First-principles data

Calculations on ZnNiGeO<sub>4</sub> (Imma) with r2SCAN+U yield a calculated minimum direct band gap of 1.84 eV. Calculations on a cobalt atom occupying a zinc lattice site in CdZnSiO<sub>4</sub> (Pnma) with r2SCAN, against HSE06's band edges yield a donor energy level below the bottom of the conduction band of 2.05 eV and a Co defect level depth (deepest level) of 1.98 eV. With G0W0@r2SCAN, we obtain for Bi<sub>2</sub>OF<sub>4</sub> (Cmcm) a calculated E<sub>g</sub>^G₀W₀ of 4.22 eV. Calculations on the (013) surface of NaGaO2 (Pnma) with r2SCAN+rVV10 yield an E<sub>surf</sub> of 1.0 J/m^2. Calculations on Zn<sub>5</sub>TeS<sub>6</sub> (P4<sub>2</sub>/mmc) with HSE yield a calculated energy band gap of 0.5 eV. With r²SCAN, we obtain for interstitial He in Zr3Nb2Ga3 (P63/mcm) a He–host binding energy for a single guest atom of -2.10 eV, a ΔV<sub>rel</sub>(He_i) of 8.1 Å3 and a M<sub>tot</sub>(host cell + one He atom) − M<sub>tot</sub>(host cell) of 0.00 μ_B. With r²SCAN, we obtain for MgCdBe<sub>2</sub>Te<sub>4</sub> (I-4) a magnetic moment per atom of 0.0 μB/atom. Calculations on Cd<sub>3</sub>Sn (Pmmn) with r²SCAN yield an average volume per atom of 24 A^3/atom.